First-principles data

Crystal	Space group	Functional	Shortest interatomic distance d_min [Å]
YNbO4	P2/c	PBEsol	1.857
iridarsenite (IrAs2)	P21/c	r2SCAN	2.433
Cr2AlAs	P21	PBEsol	2.318
Ag2Ni3Sn2	C2/m	PBEsol	2.515
Cd2ZnSSe2	Cm	PBE	2.351
PtNi2	P2/m	PBEsol	2.506
Hf2CN	C2/m	PBE	2.278
CoP2	P21/c	PBE	2.201